Compound & Case & Method & Remark & Infrared band strength per cell for out-of-plane polarisation [km/mol] \\
\hline
Q³ α-cristobalite SiO2(101) surface (4.9 SiOH nm⁻²) & band of the bend of OH bonded to Si (the highest in wavenumber of 3 such; one mode per cell) at the reacting site after the step O-H* + Si(nPr)(OMe)3 → O-Si(OMe)3* + C3H8, 1.6 nm² cell & GGA-PBEsol & not checked against measurements; the product may have lower forms & 12 \\